First-principles data

Calculations on CuYBaSe3 (Cmcm) with DFT-HSE06 yield a magnetic moment of 0.00 μB per atom.